cubic gallium(III) arsenide, boron–vacancy defect pair ($\mathrm{B_{Ga}}$–$\mathrm{V_{As}}$), charge 0, spin 1/2, about Cs symmetry, nucleus: As with 4 Ga at 2.45 to 2.46 Å, 5.87 Å from the atom with the most spin by DD-PBE0 on HSE06 geometries (remark: this charge is never the stable one) => quadrupole coupling constant e²qQ/h of ⁷⁵As 10.4 MHz, net spin within the atom's Voronoi cell 0.021 electrons